ordered Ba₀.₅Ca₀.₅Au₅ (space group Pmmm, No. 47), neutral Au vacancy (site 1 of 5), 24-atom cell, from the pure elements
functional: HSE06
remark: doubtful: it includes the strain energy of another functional's geometry
defect formation energy: 0.60 eV

CsCuF₃ (space group I4/mcm, No. 140)
functional: PBEsol
density of states within about 0.2 eV of the Fermi energy: 0.194 states/eV per atom
Voigt–Reuss–Hill shear modulus: 17.15 GPa
Young's modulus E in the Hill approximation: 43.76 GPa
single-crystal elastic constant C11: 44.11 GPa
single-crystal elastic constant C12: 9.89 GPa
single-crystal elastic constant C13: 25.92 GPa

Hf2NbZr3GeSi2 (space group Amm2)
functional: AM05
remark: doubtful: it includes the strain energy of another functional's geometry
mixing energy relative to Hf₃Zr₃GeSi₂ and Nb₃Zr₃GeSi₂ in the P6̄2m structure: -10.98 meV per atom

MgVGe (space group P4/nmm), (100) surface, 7.6 Å film
functional: PBEsol
density of states within about 0.2 eV of the Fermi energy: 0.597 states/eV per atom